DFT results

reaction Co(tmeda)Cl2* + Si* → Co(tmeda)Cl* + SiCl* on Si-terminated CoSi2(111), tmeda: tetramethylethylenediamine
functional: optB88-vdW//rev-vdW-DF2
remark: the same calculation in rev-vdW-DF2 missed its lab check; only an estimate, as no saddle converged
transition-state energy relative to the separately adsorbed reactants: 0.23 eV

pair of neutral I and Os atoms in vacuum, lowest-lying state found, classical elastic scattering, repulsive part of the interaction, I initially at rest, vs. Os lab kinetic energy
functional: scalar-relativistic r2SCAN
remark: not checked against measurements
nuclear stopping cross section at 250 eV: 692 eV Å²
nuclear stopping cross section at 750 eV: 1370 eV Å²
nuclear stopping cross section at 2499 eV: 2620 eV Å²
nuclear stopping cross section at 7497 eV: 4420 eV Å²

a free-standing (001) film of 6 cation layers cut from antipolar orthorhombic (Pbca) HfO2, indexed on a 10.0 × 5.2 × 5.0 Å cell, in-plane lattice relaxed, with areas as cut, bare
functional: one-shot HSE06 on r2SCAN+rVV10 orbitals and geometries
remark: not checked against measurements; the k-mesh can miss a band edge
electron affinity from the bulk CBM, averaged over both surfaces: 2.45 eV

amorphous SiC:H dielectric whose H atomic fraction is 42% (represented by Si₄₀C₄₄H₆₀), reaction Si-Si + NH3 → Si-NH2 + H-Si of one molecule with one Si-Si bond, attack on one representative Si center with 1 H, 2 C and 1 Si neighbors, breaking its 2.31 Å bond to Si with 2 C and 2 Si neighbors at 103°, 113° and 114° to that bond
functional: PBE0-D3(BJ) on r2SCAN+rVV10 geometries
remark: the glass is a bond-switching model
computed supercell bandgap at the Γ point prior to insertion of the molecule: 4.35 eV
computed E_g(Γ) of the cell in the reactant complex: 4.32 eV
computed Γ-point band gap of the cell at the transition state: 4.16 eV
computed zone-center band gap of the reacted supercell: 4.31 eV

clean W(110), reaction [S]* + HfCp(NMe2)3 → NMe2* + [S]Hf(C5H5)(NMe2)2* (HfCp(NMe2)3 = (cyclopentadienyl)tris(dimethylamido)hafnium) at a full inhibitor layer of butanethiol (bound by BuSH → C4H9* + S* + ½ H2; 2.7 per nm²), A = 1.48 nm² per cell
functional: rev-vdW-DF2//r2SCAN+rVV10
remark: not checked against measurements
ΔE, separated reactants → adsorbed products: 0.69 eV
reaction energy between isolated reactants and isolated products: 3.26 eV

gaseous WOI, name: iodooxotungsten
functional: B2GP-PLYP-D3(BJ)//ωB97X-D3(BJ)
remark: the doublet is spin-contaminated, so the true gap may differ much
E_el(doublet) − E_el(quartet): 0.49 eV

hydroxylated α-cristobalite SiO₂(101) (single silanols, 4.9 OH/nm²), C atom (in C3H10N, which has no bond to the surface; bonded to 3 H and C) of reacted HNEtMe (turned into C3H10N (with H from the slab, with no bond to the surface)), adsorption density 0.61 nm⁻²
functional: r2SCAN ΔSCF on r2SCAN+rVV10 geometries
remark: its lab check passed, but had no case like this; other products may be lower
C 1s core ionization energy (relative to the vacuum level of the surface with no adsorbate, calibrated using one experimental peak): 291.01 eV

cubic molybdenum (space group Im-3m), jump of one solute Cr atom into a neighboring Mo vacancy, d = 2.73 Å, Δ(x, y, z) = (0.5, 0.5, 0.5) in fractional coordinates
functional: RPBE
remark: not checked against measurements
saddle-point energy relative to the initial state: 1.07 eV

the second intermediate in the aqueous cleavage of the Si-O bond of SiF3-OSiH3 (a cluster model of SiO2) by OH⁻, 3 further explicit waters, etchant at 1 mol/L, associative path; at this point: adduct
functional: ωB97M-V/SMD//B3LYP-D4
Wiberg bond index of the Si–O bond to the leaving group: 0.58
IAO charge on the central Si atom: 1.94 e
IAO charge q(O) of the leaving atom: -1.04 e

GeSe₂ (amorphous), reaction Se-Se + HF → Se-F + H-Se of one molecule with one Se-Se bond, at one 2.36 Å bond picked as typical, with the attacked Se bonded to 1 Se and 1 Ge, and the leaving Se to 1 Ge and 1 Se at an angle of 98° to the bond, before the molecule comes
functional: r2SCAN+rVV10
remark: a learned potential made the glass
Bader charge on the attacked Se atom: -0.23 e
Bader effective charge of the departing Se atom: -0.23 e

V_O defect in amorphous In-Ga-Zn oxide, In/Ga/Zn = 1/2/1, sample-averaged value
functional: HISS
remark: a learned potential made the glass; not checked against measurements
percolation barrier for migration, referenced to the deepest site, charge +2: 1.69 eV

Os2Al3 (space group I4/mmm), randomly placed Al vacancies, 6.0 per 100 lattice sites, or 10% of the Al sites
functional: DFT-PBEsol
g(E_F), electronic density of states per atom at the Fermi level: 0.51 states/(eV atom)

protolysis reaction Rh(CH₂CHCH₂)₃(g) + CH₃CH(CH₃)OH(g) → Rh(CH₃CH(CH₃)O)(CH₂CHCH₂)₂(g) + CH₃CHCH₂(g)
functional: transition-state theory with Eckart tunneling on ωB97M-V//ωB97X-D3(BJ)
remark: this method missed its lab check on rates
log₁₀ of the rate coefficient in cm³ molecule⁻¹ s⁻¹ at 100 °C in the high-pressure limit: -24.5
log₁₀ of the rate coefficient in cm³ molecule⁻¹ s⁻¹ at 200 °C in the high-pressure limit: -22.8
log₁₀ of the rate coefficient in cm³ molecule⁻¹ s⁻¹ at 300 °C in the high-pressure limit: -21.6
log₁₀ of the rate coefficient in cm³ molecule⁻¹ s⁻¹ at 400 °C in the high-pressure limit: -20.8

polar orthorhombic (Pca21) HfO2 with Gd on 6.25% of the cation sites and Ta on 6.25% of the cation sites, stress-free, one quasi-random Hf28Gd2Ta2O64 cell, uniform polarization reversal with oxygen crossing the cation planes, through Pbcm
functional: DFT-r2SCAN
remark: the same calculation in r2SCAN+rVV10 missed its lab check; real films switch at far lower fields
intrinsic coercive field for forward switching, from the steepest slope of the energy path: 18.7 MV/cm
backward intrinsic coercive field (maximum-slope estimate from the switching path): 18.5 MV/cm

gaseous CH⁺, cation of: methylidyne
functional: ωB97M-V//ωB97X-D3(BJ)
spin multiplicity of the lowest electronic state: 1

Ce-doped polar orthorhombic HfO₂ (Pca2₁) with Ce on 6.25% of cation sites, biaxially strained (-3%) (001) film, single Hf₃₀Ce₂O₆₄ SQS, coherent polarization reversal through the tetragonal structure
functional: r2SCAN+rVV10
transition-state cell volume normalised by the number of cation sites: 32.23 Å^3
computed VBM–CBM gap (at the transition state): 2.7 eV

gas-phase DEA reaction SeOF₃ + e⁻ → SeF₃⁻ + O
functional: PBE0-D3(BJ)//ωB97X-D3(BJ)
remark: not checked against measurements
thermodynamic energy threshold E_thr at 0 K: -0.39 eV

a stack of α-In2Se3-type In2S3 (fourfold side up), α-In2Se3-type In2S3 (fourfold side down) and α-In2Se3-type In2S3 (fourfold side down) (bottom to top) in AcBbA BcCaB CaAbC stacking, sites lettered from the bottom, anions in capitals
functional: r2SCAN+rVV10
remark: not checked against measurements; rough, as the gap is nearly or fully closed
interlayer binding energy E_b per interface: 15.63 meV/Å²
out-of-plane potential difference (top minus bottom, in vacuum): -1317.4 mV
2D electric polarization along the upward surface normal: -11.665 pC/m

antipolar orthorhombic (Pbca) HfO₂ doped with 12.5 cat.% Yb, charge-compensated by oxygen vacancies on 3.12% of the O sites, zero pressure, one Hf₂₈Yb₄O₆₂ SQS
functional: DFT-PBEsol
remark: not checked against measurements
relative energy with respect to the ferroelectric Pca2_1 phase: -3.6 meV per formula unit

gas-phase dissociative electron attachment e⁻ + (SiMe2OMe)2O → CH3Si(O)(CH3)OCH3⁻ + SiMe2(OMe), parent molecule: 1,3-dimethoxytetramethyldisiloxane
functional: ωB97M-V//ωB97X-D3(BJ)
remark: not checked against measurements
thermodynamic energy threshold E_thr at 0 K: 3.03 eV

Co at the fcc Cu Σ13(431)[-111] STGB, substitutional solute on the Cu site, 1.02 atoms nm⁻²
functional: DFT (LDA)
cobalt solute magnetic moment: 1.36 μB

monoclinic ordered Hf₀.₅Zr₀.₅O₂ (space group Pc), fluorine replacing oxygen (FO), polar orthorhombic phase, Hf and Zr in alternate (001) planes, charge 0, spin 1/2, on the O site with 1 Hf and 2 Zr at a mean 2.11 Å, about C1 symmetry, nucleus: Hf with 7 O at 2.05 to 2.25 Å, 3.25 Å from the atom with the most spin
functional: PBEsol on HSE06 geometries
remark: hardly checked against measurements for such a metal; the isotropic part lacks core polarization
isotropic hyperfine coupling constant of ¹⁷⁷Hf: -4.33 MHz
¹⁷⁷Hf dipolar HFC A_dip (A∥ = A_iso + 2A_dip): 3.02 MHz

carbon-doped oxide (SiCOH) with two CH3 for every three Si (amorphous Si₂₇C₁₈O₄₅H₅₄ model), reaction Si-CH3 + CH3OH → Si-OCH3 + CH4 of one molecule with one Si-CH3 bond, 1.83 Å bond selected for a low-energy activated complex, first shell of 3 O and 1 C for the attacked Si, 3 H and 1 Si for the leaving C, Si–C–neighbor angles 111°, 111°, 111°
functional: rev-vdW-DF2 on r2SCAN+rVV10 geometries
remark: barely checked against measurements; the glass is a bond-switching model; probably about 0.2 eV too low, to judge by coupled cluster on molecules
ΔE‡ (relative to the separated gas molecule and glass): 1.50 eV
activation energy relative to the molecule's lowest-energy state next to the bond: 1.97 eV

F⁻-facilitated Si–Si hydrolysis step in aqueous silicon etching (cluster model Si(SiH₃)₂(OH)-SiH₃), microsolvated by 3 additional H2O, c(etchant) = 1 mol/L, direct path without an adduct
functional: PBE0-D3(BJ)/SMD//B3LYP-D4
remark: this method missed its lab check
ΔG(separated reactants → reactant complex) at 25 °C: 13.1 kJ/mol
G_rel of TS1 (Si-O formation, Si-Si scission, H transfer, T = 25 °C, isolated reactants as zero): 87.5 kJ/mol
ΔG(INT) relative to isolated reactants (bond cleaved, new group on central atom, T = 25 °C): 67.8 kJ/mol
Gibbs free energy change from the isolated reactants to the second transition state (hydrogen transfer) at 25 °C: 68.6 kJ/mol
ΔG_PC relative to isolated reactants (T = 25 °C): -48.9 kJ/mol

TiN(100) (bare) versus OH-terminated a-SiO₂ at 4.1 per nm², initial uptake of tricarbonyl(trimethylenemethane)ruthenium after the inhibitor butanal (100 Pa; a layer with a one-molecule gap in each cell wherever it stays), partial pressure of the precursor: 10 Pa
functional: transition-state theory on rev-vdW-DF2//r2SCAN+rVV10 (no better than guessing on published processes)
remark: this method missed its lab check on sticking probabilities; first steps on ideal surfaces, not a film's selectivity; one patch of a glass that a learned potential made; the reference surface relaxed to a lower form; the slab has a lower form; this approach missed its lab check on selectivity; uptake on TiN(100) is rough
decimal log of the ratio of uptake rates on TiN(100) and on SiO₂ at 150 °C: -23.1

wurtzite gallium nitride, tungsten replacing gallium (WGa), lowest-energy structure taken separately for each charge
functional: DFT-r2SCAN
remark: not checked against measurements
(2+/+) defect level above the top of the valence band: 1.40 eV
pressure coefficient of the (+2/+1) transition level relative to the valence band maximum: -6 meV/GPa
pressure coefficient of E_C − ε(+2/+1): 42 meV/GPa

pair of neutral Sc and Lu atoms in vacuum, Φ = V/V_C, with V_C the bare-nucleus Coulomb repulsion, lowest electronic state found
functional: scalar-relativistic r2SCAN
remark: not checked against measurements
screening function Φ(R = 0.3 Å): 0.118
screening function Φ(R = 0.35 Å): 0.0919
screening function Φ(R = 0.4 Å): 0.0719
screening function Φ(R = 0.45 Å): 0.0562
screening function Φ(R = 0.5 Å): 0.0444
screening function Φ(R = 0.6 Å): 0.0290

gaseous MoCp(OMe)2⁻, triplet, anion of: (cyclopentadienyl)dimethoxomolybdenum
functional: ωB97X-D3(BJ)
ZPE correction: 4.472 eV

single Ir atom inserted into an amorphous SiCN:H network with 39 at.% H, mean over the most stable site of each cell
functional: PBEsol on r2SCAN geometries
remark: not checked against measurements; the glass is a bond-switching model
(+/0) defect level above the top of the valence band: 1.55 eV
(0/-) defect level above the top of the valence band: 1.83 eV

fcc Cu(111) / one sheet of 2H-MoS2 / fcc Cu(111) junction, listed from the bottom up, matched at 19:12:19 surface cells, strained by up to 0.1%, each crystal's close-packed rows turned from the last one's by 7° then 7°, the two leads twinned, taking the sheet's zigzag rows
functional: PBEsol + Landauer transport
remark: the same calculation in r2SCAN missed its lab check on sharp joins of pure metals; an idealized interface
area-specific resistance: 2.54 fΩ m²
1 − T̄ (T̄ = mean electron transmission probability): 74.0 %
areal Landauer conductance: 0.2913 ×10¹⁵ S/m²

4H-silicon carbide (space group P6₃mc), oxygen–arsenic defect pair (Oᵢ–As_{Si}), 4H polytype, charge +1, C1 symmetry, atom: the defect's O, with 1 C and 2 Si as neighbours
functional: DFT-r2SCAN
on-site IFC along the stiffest principal axis (rest of the lattice fixed): 68.2 eV/Å²
intermediate principal value of the onsite force-constant tensor Φ_ii (all other atoms clamped): 14.0 eV/Å²
self-force constant along the softest principal axis with the rest of the lattice frozen: 3.74 eV/Å²

amorphous mixed oxide of indium, gallium and zinc in the atomic proportions 2:1:1, In atom (with a share of the trapped electrons; neighbours O at 2.10, 2.18, 2.35 and 2.52 Å; nearest metal Ga at 2.77 Å; 2.86 Å from the defect) at interstitial H (charge -1; as a hydroxyl; nearest metals Ga at 2.4 Å, Zn at 2.6 Å, Ga at 2.6 Å, Ga at 2.6 Å and In at 2.9 Å)
functional: r2SCAN ΔSCF
remark: not checked against measurements; a learned potential made the glass; the structure isn't a minimum in HSE06; metals trap two of the electrons, and in HSE06 such forms are almost never as stable as charge +1; includes a lasting rearrangement of the glass; without the cell's charged background, about 0.2 eV higher per unit of positive charge
ΔE_B(In 3d) with respect to the pristine-film In average: 0.18 eV